Calculated properties

Within HSE06 (relaxed in HSE06), one N atom replacing one O atom in amorphous In-Ga oxide (In:Ga atomic ratio 2:1) (first coordination shell of the O site before defect formation: Ga 1.85 Å, In 2.17 Å, In 2.18 Å, Ga 2.23 Å) (remark: a learned potential made the glass; not checked against measurements, and a related check on crystals missed; one site in one model) is found to have an effective Hubbard correlation energy U of the defect of -0.31 eV. Ti(N(CH3)2)3Cp adsorbed on Si-terminated C54-TiSi2(111) was studied in detailed balance with unit sticking on optB88-vdW//rev-vdW-DF2 (remark: the same calculation in rev-vdW-DF2 missed its lab check on binding energies), where its log10 of the rate constant for desorption in s⁻¹ at 200 °C equals 6.8, its log10 of the rate constant for desorption in s⁻¹ at 300 °C equals 9.1 and its log10 of the rate constant for desorption in s⁻¹ at 400 °C equals 10.7. Within transition-state theory on rev-vdW-DF2//r2SCAN+rVV10, the reaction CH3* + H* → CH4(g) (recombinative desorption) at the two atoms of one dimer (Si-CH3 and Ge-H) on (2×1)-reconstructed Si(001) slab with the remaining surface sites capped by Cl atoms (lateral cell size 2.36 nm²) (remark: r2SCAN+rVV10 missed its lab check on barriers; a higher saddle may lie on the way; other bonds change too; the surface rearranged as it relaxed) is found to have a lg(k/s⁻¹) for passage through the transition state at 400 °C of -2.7, a lg(k/s⁻¹) for passage through the transition state at 600 °C of 1.0, a lg(k/s⁻¹) for passage through the transition state at 800 °C of 3.3 and a lg(k/s⁻¹) for passage through the transition state at 1000 °C of 5.0. Within r2SCAN-D4//ωB97X-D3(BJ), the gas-phase electron-impact dissociative ionization e + MgF2 → MgF⁺ + F + 2e (remark: not checked against measurements) is found to have a 0 K thermochemical threshold energy of 13.75 eV. Within r2SCAN+rVV10 on rev-vdW-DF2 geometries, an ordered monolayer of the thiol C12H23F3S (R-SH → RS* + H*, R = 12,12,12-trifluorododecyl, H* on a surface anion) on TiO2 (anatase, (101) surface, no adsorbates) (remark: not checked against measurements; a small difference, which magnifies errors; at one density or more, protons moved, so the layer isn't quite the equation's product) is found to have a differential reaction energy per molecule from 2.58 to 3.45 molecules/nm² (negative = favorable) of -1.3 eV and a differential reaction energy per molecule from 3.45 to 3.88 molecules/nm² (negative = favorable) of -2.0 eV. The reaction [C5H7O2]* + HfCpCl3 → Cl* + [C5H7O2]Hf(C5H5)Cl2 (HfCpCl3 = trichloro(cyclopentadienyl)hafnium) at a full inhibitor layer of acetylacetone (enol) (bound by Hacac + NH2* → C5H7O2* + NH3; 3.4 per nm²), less one molecule per cell, on amorphous Si3N4 surface with 4.3 NH2 nm⁻² and 4.3 NH nm⁻² (slab cell with a surface area of 1.16 nm²) was studied in r2SCAN+rVV10 (remark: one patch of a glass that a learned potential made; the slab has a lower form), where its reacting Hf-O distance at the transition state equals 4.06 Å, its reacting Cl-Si distance at the transition state equals 2.73 Å, its reacting Hf-Cl distance at the transition state equals 3.26 Å and its reacting O-Si distance at the transition state equals 1.81 Å. hexagonal WC (P-6m2) was studied in PBEsol + non-self-consistent spin-orbit coupling on rescaled r2SCAN geometries, where its bulk DOS at the Fermi level equals 0.156 states/(eV atom). the fragmentation of an isolated Cr(CO)4 molecule into Cr(CO)3⁻ and CO upon electron attachment was studied in B2GP-PLYP-D3(BJ)//ωB97X-D3(BJ) (remark: not checked against measurements; the double hybrid and the other functionals disagree; a ground state's spin is unsure), where its 0 K thermochemical threshold energy equals 1.62 eV. Sn substitution for Cu at the (101)[010] symmetric tilt GB in CuAl2 (θ phase) (solute coverage of one atom per 0.92 nm²) was studied in GGA-PBEsol (remark: not checked against measurements; a lower structure of the clean boundary exists), where its Rice-Wang change in cleavage work per impurity atom (negative when embrittling), impurity at its minimum-energy site on either cleaved surface equals -1.78 eV. The reaction Ru(C6H6)(chd) → Ru(C6H6)* + chd (Ru(C6H6)(chd) = (benzene)(1,3-cyclohexadiene)ruthenium) at a full inhibitor layer of acetic acid (bound by AcOH + OH* → C2H3O2* + H2O; 3.4 per nm²), less one molecule per cell, on amorphous SiO2 with 4.1 OH per nm² (1.45 nm² cell, gas at 10 Pa) was studied in transition-state theory on rev-vdW-DF2//r2SCAN+rVV10 (remark: not checked against measurements; from a constrained structure, not a true saddle; one patch of a glass that a learned potential made; the constraint may raise the top; the slab has a lower form; the true top may be higher; with estimated vibrations), where its lg(r_net / s⁻¹) per site, competing pathways excluded, T = 150 °C equals -30.7, its lg(r_net / s⁻¹) per site, competing pathways excluded, T = 250 °C equals -25.1 and its lg(r_net / s⁻¹) per site, competing pathways excluded, T = 350 °C equals -21.3. Within PBE0-D3(BJ), the gas-phase reaction Nb(NEt2)5 + H2O → Nb(NEt2)4(OH) + HNEt2 (remark: not checked against measurements) is found to have a ΔH_rxn at 298 K of -60.9 kJ/mol and a reaction entropy change at 298 K, 1 bar of 64 J/(mol K). the aqueous conversion of [In(C2H3N3)2(H2O)4]³⁺ (octahedral, singlet, ligand bound by 2 ring N, protonated at ring N ×2) to [In(C2H3N3)2(H2O)5]³⁺ (pentagonal bipyramidal, singlet, ligand bound by 2 ring N, protonated at ring N ×2) (balanced by liquid water; ligand, in any protonation state: 1,2,4-triazole) was studied in ωB97M-V/SMD//B3LYP-D4 with no outer waters (remark: not checked against measurements), where its Gibbs energy change under standard-state conditions at 25 °C equals -0.8 kJ/mol.